Computed values

HSE06 gives a slab cut parallel to the (100) plane of Ca4GeS5 (~9 Å thick, indexed on the ordered crystal's axes, outermost Ca replaced by Pb) an electron affinity of 2.33 eV.

vdW-DF-cx predicts that a Hf dopant on a Ti site in titanium zinc nitride Ti3Zn3N (space group Fd-3m) (1 of 12 replaced) has a density of states within about 0.4 eV of the Fermi level of 0.716 states/eV per atom.

r2SCAN+rVV10 predicts that the (110) surface of PbPo (space group Fm-3m) (7.0 Å film) has a surface energy of 0.58 J/m2.

r2SCAN+rVV10 predicts that a Zr dopant on a Ti site in SnB2TiO6 (space group R-3) (1 of 4 replaced) (remark: doubtful: the cell isn't fully relaxed) has a substitution energy of -1.13 eV.